{"compound": "In5P4As", "space_group": "R3m", "method": "PET-OMat-S (machine-learned potential)", "wavenumber of the lowest-lying optical phonon at the Brillouin zone centre (negative if imaginary) [cm^-1]": 35.34}